DFT results

formula & space group & system & theory & remark & result \\
\hline
K2InTiCl6 & R-3, rhombohedral & - & r2SCAN meta-GGA & - & frequency of the highest optical mode at Γ in the computed cell 278.5 1/cm; highest spin moment of any atom 0.879 Bohr magnetons \\
BiInO3 & R3c & (11-20) surface, 11.7 Å film & vdW-DF3-opt1 & - & ionization potential 6.33 eV \\
(100) Ta2CoSi2 surface & C2/m, monoclinic & 4.2 Å thick film & r2SCAN meta-GGA & - & density of states within about 0.2 eV of the Fermi energy 0.776 states/eV per atom \\
(110) V4W3Cr surface & P4/mmm, tetragonal & 10.7 Å thick film & HSE06 hybrid DFT & doubtful: it includes the strain energy of another functional's geometry & γ_surf 3.23 J/m^2 \\
VSnS4 & P21/c & (001) surface, 6.2 Å film & HSE12 & - & total magnetic moment per atom 0.17 μ_B/atom \\
(11-20) Cd2Zn3S2Se3 surface & R3m, rhombohedral & 8.0 Å thick film & HSE06 hybrid DFT & - & calculated smallest valence-to-conduction band gap at the same k-point 2.705 eV \\
Ba2HgSb2 & Cmc21, orthorhombic & neutral Hg-on-Ba antisite (Hg_{Ba}) (7-fold site), pure-element reservoirs, 30-atom supercell & GGA-PBEsol & - & E_form 2.90 eV \\
RuCuCo2Al4 & I4/mmm, tetragonal & neutral Cu-on-Ru antisite (Cu_{Ru}), pure-element reservoirs, 32-atom supercell & HSE06 hybrid DFT & doubtful: it includes the strain energy of another functional's geometry & E_form 1.36 eV \\